DFT results

* corundum (alumina), Ca substituting for Al complexed with C substituting for Al, charge -3, spin 1/2, about C1 symmetry, nucleus: Al with 3 O at 1.77 to 1.86 Å and 1 C at 2.04 Å, 2.04 Å from the atom with the most spin: PBEsol on HSE06 geometries (remark: the isotropic part lacks core polarization) isotropic ²⁷Al HFCC 29.3 MHz, axial part b of the aluminum-27 hyperfine interaction (A∥ = A_iso + 2b) 3.63 MHz
* amorphous gallium-zinc oxide (1:1 Ga:Zn), Ga atom (bonded to 4 O; 3.95 Å from the defect) at an O vacancy holding one H (charge +1; as H on metal; the missing O was bonded to 1 Ga and 2 Zn; nearest metals Ga at 1.7 Å, Zn at 2.0 Å, Zn at 2.2 Å, Zn at 2.9 Å and Zn at 3.8 Å): r2SCAN meta-GGA (remark: such values missed their lab check; a learned potential made the glass) ⁷¹Ga C_Q 13.8 MHz, asymmetry parameter of the nuclear quadrupole interaction 0.77
* the transition state of the gas-phase ligand exchange SiH2I2 + Si(CH3)3(N(CH3)2) → SiH2IN(CH3)2 + SiI(CH3)3, singlet path: ωB97X-D3(BJ) absolute frequency of the imaginary mode 112 cm-1, overall charge on the first reactant's atoms by Hirshfeld (stockholder) partitioning -0.20 e
* self-supported h-BN sheet one atomic layer thick, one impact of a neutral 25 eV Ar atom, incident along the normal, aimed at a point 0.1 Å from the middle of the widest gap between the top atoms, on a line that passes 1.35 Å from N at the top and 1.38 Å from B at the top, slab at 0 K, depths below the host's highest atom, negative above it: r2SCAN molecular dynamics (remark: one trajectory, not a mean) ΔE_pot at 75.9 fs 9.83 eV, ΔE_pot at 100.5 fs 14.24 eV, ΔE_pot at 142.5 fs 10.13 eV
* bare 4H-SiC(11-20) with adsorbed PH3, coverage 0.93 per nm², reacted: split into PH2 (on C) and H (on Si), 1 P-H bond opened: RPBE-D3//r2SCAN+rVV10 (remark: the same calculation in r2SCAN+rVV10 missed its lab check; other products may be lower) E_ads for reactive adsorption from the gas phase (negative if exothermic) -2.42 eV
* amorphous indium-gallium oxide (1:2 In:Ga), metal atom (of those within 4 Å) whose 1s level changes most at an O vacancy (charge +2): LAK ΔSCF on r2SCAN geometries (remark: not checked against measurements; a learned potential made the glass; some sites include a lasting rearrangement of the glass) Ga 2p ΔBE spread (1σ over the 21 selected sites that are Ga) 0.38 eV, In 3d ΔBE spread (1σ over the 16 selected sites that are In) 0.30 eV
* Ir_i in a-SiOCN:H (11% H), q = 0 e, averaged over the simulation cells: HSE06 on r2SCAN geometries (remark: not checked against measurements; the glass is a bond-switching model; a lower path may be missing) barrier for 10 Å migration out of its deepest site 3.24 eV
* hexagonal La2O3 (P-3m1), Ge on La's site, net spin 1 μB at charge -2 and 0 μB at charge -3: r2SCAN + one-dimensional multiphonon theory with HSE06 coupling (remark: one charge is never the lowest (negative U); it has rearranged away from the named sites; such values missed their lab check badly, and real capture can be far faster) σn(T = 300 K) for direct multiphonon capture of an electron at a defect of charge -2 5.6e-18 cm²
* Si dangling bond with N_3 back-bonding and an added H, near the Si3N4/Al0.25Ga0.75N interface on the polar faces, 5.1 Å into amorphous Si3N4 from interface 2 (N face, (000-1), of Al0.25Ga0.75N): HSE06 hybrid DFT (remark: one site in one model; a lower structure may be missing; not checked against measurements) EB for H relative to H_i 5.7 Å into a-Si3N4 (EF at Al0.25Ga0.75N midgap, EB > 0 bound) 1.27 eV
* amorphous In-Ga-Zn oxide (In:Ga:Zn = 3:1:1), O atom (bonded to 3 In, 1 Ga and 1 Zn; 3.99 Å from the defect) at an O vacancy holding one H (charge +1; as H on metal; the missing O was bonded to 4 In; nearest metals In at 2.1 Å, In at 2.3 Å, In at 2.3 Å, In at 2.5 Å and In at 3.1 Å): r2SCAN meta-GGA (remark: not checked against measurements; a learned potential made the glass; without the cell's charged background, about 0.2 eV higher per unit of positive charge; with the core hole its sign may differ) initial-state O 1s core-level shift (CLS) from the mean O binding energy in the defect-free film 0.13 eV, initial-state chemical shift of the O 1s XPS binding energy from the same atom's defect-free value 0.05 eV
* single silver adatom on molybdenum (110) subjected to 3% in-plane biaxial compression: r2SCAN+rVV10 (remark: this method missed its lab check on metal adatoms) adatom adsorption energy, E_ads = E(slab+atom) − E(slab) − E(atom) -3.077 eV
* amorphous SiO2 with a surface OH density of 4.1 nm⁻², etch step (*O)3SiF + CF2(g) → (*O)2SiF-CF2-*O (CF2 inserting into the Si-O back bond), Si site with starting neighbours F 1.58 Å, O 1.60 Å, O 1.61 Å, O 1.63 Å, the 1.60 Å bond being cleaved, cell area 1.45 nm²: r2SCAN+rVV10 (remark: one patch of a glass that a learned potential made; one site of one small amorphous model; the reference surface relaxed to a lower form; the surface is metastable, as it has a lower form) Si-C distance at the transition state (a bond that the reaction forms) 1.93 Å, O-C distance at the transition state (a bond that the reaction forms) 1.90 Å, silicon–oxygen separation in the transition state for the bond that breaks 1.75 Å